DFT results

| compound | space group | system | method | remark | result |
|---|---|---|---|---|---|
| ScSi | Cmcm, No. 63 | substitutional Si (Si_Sc) in the off-centre configuration | LAK + defect scattering theory | not checked against measurements | Tr(Δρ_0)/(3c) (c → 0) 40.3 μΩ cm per at.% |
| polar orthorhombic (Pca21) ZrO2 with La on 3.12% of the cation sites and F on 1.56% of the anion sites | - | mechanically free, single Zr31LaO63F SQS, monodomain, long axis as 1, polarization as 3, sign of P taken from the fluorite reference | HSE06 | not checked against measurements | elastic modulus C11 331 GPa; elastic modulus C22 393 GPa; elastic modulus C33 384 GPa; elastic modulus C23 130 GPa; elastic modulus C13 96 GPa; elastic modulus C12 129 GPa |